Computed values

Compound	Symmetry	System	Method	Result
Ba2TiTaO6	P4/mmm, #123	(001) in-plane biaxial strain of +0.5%	PBEsol	density of electronic states g(E) within roughly 0.2 eV on either side of the Fermi level 0.216 states/eV per atom; energy difference ΔE with respect to the unstrained lattice 0.632 meV/atom; avg. in-plane stress (+ = tension) 1.914 GPa
BaPbP	P-6m2, #187	-	r2SCAN	density of electronic states g(E) within roughly 0.2 eV on either side of the Fermi level 0.348 states/eV per atom; mean carrier speed at the Fermi energy 6.347 10⁵ m/s
Ge2BiGaTe5	R3m	-	LDA	density of electronic states g(E) within roughly 0.2 eV on either side of the Fermi level 0.317 states/eV per atom
InBSb2	R3m, #160	-	PBEsol	density of electronic states g(E) within roughly 0.2 eV on either side of the Fermi level 0.235 states/eV per atom; mean carrier speed at the Fermi energy 4.673 10⁵ m/s